Calculated properties

MoTiN2 (P4/mmm, no. 123); PET-OMAD-S (machine-learned potential) (remark: without LO-TO splitting); ω_max(Γ) 563 1/cm
WSiC2 (P3m1, no. 156), P3m1 ordering, 12% unlike pairs; SevenNet-l3i5 (machine-learned potential); ΔE_f 0.1 eV per atom
vanadium oxymonochloride (VOCl), isolated sheet; DFT (LDA); DOS near E_F (about ±0.2 eV) 0.882 states/eV per atom; electron spin polarization in an energy window around E_F 97.27 %; largest atomic spin magnetic moment 1.459 μ_B
SrFeNO2 (P4/mmm, no. 123), under 5 GPa; DFT-PBEsol; net magnetic moment μ 0.4 Bohr magnetons per atom
HfZrC2 (Imma, no. 74); DFT-PBEsol; DOS near E_F (about ±0.4 eV) 0.154 states/eV per atom; total energy with respect to the R-3m-ordered phase 0.576 meV per atom
VCr3C4 (Pmmm); PET-OMat-S (machine-learned potential); ΔE_f 0.0 eV per atom
Ga3SbS4 (I4/mmm), -3% biaxial strain in the (001) plane; DFT-r2SCAN; lattice constant a 5.267 Å; c 10.95 Å; mass density 5.019 g/cm³; mean nearest-neighbour distance 2.634 Å; distance from sulfur to the closest atom in its first coordination shell 2.633 Å; longest S–neighbour distance in the first coordination sphere 2.786 Å
WCr2B3 (Amm2, no. 38), -2% isotropic strain within the (001) plane; PET-OMat-S (machine-learned potential); energy relative to the unstrained structure 12.83 meV per atom; average in-plane stress (tensile positive) -11.46 GPa
PbSnBi2 (R3m, no. 160), under 6 GPa; DFT-r2SCAN (remark: doubtful); average v_F 10.34 10⁵ m/s
gamma-phosphorus(V) nitride (Imm2, no. 44), +2.4% biaxial (001) strain at constant perpendicular cell length; DFT-PBEsol; average electron effective mass 0.75 m_0
delta-TiH2 (Fm-3m), -1.2% uniaxial strain along [111]; WC; DOS near E_F (about ±0.2 eV) 0.557 states/eV per atom; average v_F 1.954 10⁵ m/s
In3Ga2P5 (I-4m2), -2.4% uniaxial strain along [100]; GFN1-xTB (tight binding); average volume per atom 24 Å3/atom
Ca3CTe (Pm-3m, no. 221); PBE0; computed electronic band gap 0.0 eV
Ge2BiSbS5 (R3m, no. 160), uniaxial [0001] strain of -0.8%; rev-vdW-DF2; lattice constant a 3.874 Å; c 48.48 Å; mass density 5.030 g/cm³; mean nearest-neighbour distance 2.644 Å; distance from sulfur to the closest atom in its first coordination shell 2.529 Å; longest S–neighbour distance in the first coordination sphere 3.001 Å
dicopper tin trisulfide (Cu2SnS3) (Cm, no. 8), uniaxial [100] strain of -1%; DFT-r2SCAN; DOS near E_F (about ±0.4 eV) 0.323 states/eV per atom; energy relative to the unstrained structure 0.387 meV per atom; uniaxial stress σ (positive in tension) -0.570 GPa
yttrium sesquioxide (Y2O3) (P21/m, no. 11); DFT-PBEsol; average electron effective mass 0.99 m_0